Computed values

[r²SCAN+rVV10] bare Al(111) surface, O atom (bonded to 3 Al of the surface) of reacted W(CO)6 (split into C6O5W (on Al) and O (on Al)), surface concentration Γ = 0.91 nm⁻² (remark: other products may be lower): length of the shortest bond from oxygen to surface aluminum = 1.82 Å, maximum O–Al bond distance to the substrate = 1.83 Å, height h above the top non-H atom of the adsorbate-free slab = 0.9 Å